the gas-phase reaction MoO2(acac)2 + C6H5OH → MoO2(OC6H5)(acac) + Hacac, second reactant: a molecular model of a phenolic hydroxyl; surface modeled: an oxidised carbon mask, or a resist; Hacac: acetylacetone (enol), acac: acetylacetonate; ωB97X-D3(BJ); r(Mo–O) of the reacting bond in the first reactant: 2.00 Å; MBO(Mo–O) for the reacting bond in the first reactant: 0.95; first reactant's Hirshfeld charge on molybdenum: 0.93 e; r(H-O) for the reacting bond of reactant 2: 0.96 Å; Mayer bond order of the reacting H-O bond in the second reactant: 0.96
gas-phase reaction MoO2Br2 + Si(NH2)3 → MoOBr2 + Si(O)(NH2)3, second reactant: a molecular model of a K centre, which is a threefold Si with an unpaired electron; surface modeled: silicon nitride; ωB97X-D3(BJ); r(Mo–O) of the reacting bond in the first reactant: 1.66 Å; MBO(Mo–O) for the reacting bond in the first reactant: 2.00; first reactant's Hirshfeld charge on molybdenum: 0.83 e